LDA run on Ti4CoAg (P4/mmm) finished: magnetic moment = 0.00 μB/atom
HSE06 run on Ga4SnSb2Se (I-42m, tetragonal), S_Sb defect, 1 of 8 replaced finished: calculated widest gap near the Fermi level = 0.429 eV, calculated gap between filled and empty levels = 0.000 eV
MACE-MPA-0 (machine-learned potential) run on Al6N5As (P31m, trigonal) finished: formation energy = -1.14 eV/atom
M05-2X run on MnHfAs2O8 (I-4m2, tetragonal), neutral Mn_As defect (site 2 of 2), 36-atom simulation cell (remark: not the ground state) finished: calculated gap between filled and empty levels = 5.009 eV, net spin moment of the cell = 17 μB, largest spin moment on one atom = 4.621 μB
r²SCAN+SOC run on Ti4Nb3Pt2 (P-3m1, trigonal), (10-10) facet, 7.7 Å thick film finished: density of states within about 0.2 eV of the Fermi level = 0.865 states/eV per atom
PBEsol+DMFT run on Ba2NiSbO6 (Fm-3m, cubic) finished: largest lasting moment of a d shell in the paramagnet = 0.704 μB, largest instantaneous moment of a d shell = 1.412 μB, mass enhancement of the quasiparticles = 2.502
r²SCAN run on InAl4AsSb4 (R3m, rhombohedral), (11-20) facet, 4.3 Å thick film finished: ionization potential = 5.43 eV
PBEsol run on NdZnAsO (P4/nmm, tetragonal), (1 0 1) facet, 3.6 Å thick film finished: surface energy = 0.73 J/m2
r²SCAN run on FrCuAs (C2/m, monoclinic), (0 1 0) facet, 4.1 Å thick film finished: work function = 2.82 eV
PBEsol run on Pd3AuSn2Sb6 (R-3, rhombohedral), Cu_Pd defect, 1 of 6 replaced finished: density of states within about 0.4 eV of the Fermi level = 0.447 states/eV per atom
HISS run on Ru3CuAl8 (Immm), (010) surface, 4.2 Å film finished: density of states within about 0.2 eV of the Fermi level = 0.141 states/eV per atom
r²SCAN run on Cs3Rb3Bi2 (P3m1, trigonal) finished: formation energy = -0.50 eV/atom
SevenNet-0 (machine-learned potential) run on Zr6NO (R-3, rhombohedral), S_N defect, 1 of 4 replaced finished: substitution energy = 0.96 eV
r²SCAN run on In2GaPSb2 (I-4m2, tetragonal) finished: lattice constant a = 4.387 Å, lattice constant c = 18.57 Å
PBEsol run on Cs2IrFCl5 (I4mm) finished: bulk modulus = 11 GPa
PBEsol run on La2Pt2NiPd7 (C2/m, monoclinic) finished: longitudinal speed of sound in a polycrystal = 4.564 km/s, transverse speed of sound in a polycrystal = 2.287 km/s, elastic Debye temperature = 293.8 K